monoclinic GeSi2(100) surface (C2/m) (film thickness: 17.7 Å, termination: H) was studied in GGA-PBE, where its CBM depth below vacuum equals 3.73 eV. A two-dimensional structure of I-copper tungsten sulfide (I-42m) (3-layer) was studied in DFT-LDA, where its CBM depth below vacuum equals 4.35 eV. The (010) surface of SnGe (Imm2) (7.2 Å film, hydrogen-capped) was studied in GGA-PBE, where its CBM depth below vacuum equals 4.46 eV. trigonal AlGaNAs(11-20) surface (P3m1) (7.0 Å thick film) was studied in GGA-PBE, where its CBM depth below vacuum equals 3.92 eV. Within DFT-LDA, a two-dimensional structure of delta-gallium monoselenide (P6_3mc) (1L nanosheet) is found to have a CBM depth below vacuum of 4.20 eV. Experiment gives GaSe (phase not stated) an electron affinity of 3.35 eV. trigonal AlGa2Sb3(11-20) surface (P3m1) (8.6 Å thick film) was studied in r²SCAN, where its CBM depth below vacuum equals 4.02 eV. A two-dimensional structure of PtZrSn2Te2S2Se4 was studied in GGA-PBEsol (remark: doubtful), where its CBM depth below vacuum equals 4.91 eV. Within DFT-LDA, a two-dimensional structure of sudovikovite (platinum(IV) selenide) (1L nanosheet) is found to have a CBM depth below vacuum of 4.57 eV. Within PBE+rVV10L, a two-dimensional structure of monoclinic BiSbS3 (C2/m) (1L nanosheet) is found to have a CBM depth below vacuum of 4.89 eV. The (100) surface of BaTe3 (P-421m) (15.8 Å film) was studied in HSE, where its CBM depth below vacuum equals 3.96 eV. A (110)-oriented film of aluminium arsenide (roughly 8 Å in thickness, outermost As sites occupied by Sb) was studied in HSE, where its CBM depth below vacuum equals 4.04 eV. Within r²SCAN, trigonal lithium zirconium nitride(10-11) surface (P-3m1) (10.0 Å thick film) is found to have a CBM depth below vacuum of 2.00 eV. trigonal MgSr2H6(10-10) surface (P-3m1) (14.1 Å thick film) was studied in PBE0@PBE, where its CBM depth below vacuum equals 0.71 eV. Within HSE06@PBE, A-type yttrium(III) oxide(0001) surface (P-3m1) (5.9 Å thick film) is found to have a CBM depth below vacuum of 2.05 eV. Experimentally, Y2O3 (Ia-3) has an electron affinity of 1.84 eV. A two-dimensional structure of monoclinic MgH4ZnO4 (P2/m) (2-layer) was studied in HSE06@PBE, where its CBM depth below vacuum equals 1.03 eV. orthorhombic Cd5S4Se(100) surface (Imm2) (4.2 Å thick film) was studied in PBEsol+D3, where its CBM depth below vacuum equals 3.76 eV. orthorhombic CrTiO4(100) surface (Pmn2_1) (8.7 Å thick film) was studied in GGA-PBEsol, where its CBM depth below vacuum equals 5.30 eV. A sheet of W2S3Se (Cm) (2 layers) was studied in PBE+D3(BJ) (remark: doubtful), where its CBM depth below vacuum equals 4.34 eV. Within HSE06@PBE, the (001) facet of low cristobalite (silicon(IV) oxide) (5.3 Å thick film) is found to have a CBM depth below vacuum of 3.74 eV. As measured, SiO2 (amorphous) has an electron affinity of 0.9 eV (300 K, approximate). Within PBEsol+D3, a (10-10) film of ZnO (about 8 Å thick) is found to have a CBM depth below vacuum of 4.88 eV. A (11-20)-oriented film of Ge3C (thickness: approx. 7 Å) was studied in GGA-PBEsol, where its CBM depth below vacuum equals 4.35 eV. Within DFT-LDA, a two-dimensional structure of rhombohedral HgSnSeTe (R3m) (1L nanosheet) (remark: doubtful) is found to have a CBM depth below vacuum of 4.56 eV. The (001) surface of diamond cubic Si (Fd-3m) (8.2 Å film, hydrogen-capped) was studied in HSE06@PBE, where its CBM depth below vacuum equals 3.35 eV. Within GGA-PBEsol, rhombohedral Al4P3Sb(11-20) surface (R3m) (4.0 Å thick film) is found to have a CBM depth below vacuum of 3.82 eV. The (0001) surface of Sc2O3 (P-3m1) (11.1 Å film) was studied in HSE, where its CBM depth below vacuum equals 2.31 eV. Within GGA-PBE, monoclinic Ge4SSeTe2(010) surface (Cm) (4.0 Å thick film) is found to have a CBM depth below vacuum of 3.86 eV. Within GGA-PBEsol, the (001) surface of Li4NH (I41/a) (7.4 Å film) is found to have a CBM depth below vacuum of 1.46 eV. A (010)-oriented film of InScN2 (roughly 9 Å in thickness, outermost Sc sites occupied by Y) was studied in GGA-PBE, where its CBM depth below vacuum equals 2.05 eV. Within GGA-PBE, hexagonal ScInS3(10-10) surface (P6_3/mmc) (7.2 Å thick film) is found to have a CBM depth below vacuum of 5.04 eV. Within r²SCAN, the (11-20) surface of HgCdSTe (R3m) (8.9 Å film) is found to have a CBM depth below vacuum of 4.16 eV. The (100) surface of GaAl2PAs2 (Imm2) (8.0 Å film) was studied in LAK, where its CBM depth below vacuum equals 3.96 eV. Within GGA-PBEsol, a two-dimensional structure of arsenic(III) selenide is found to have a CBM depth below vacuum of 3.43 eV.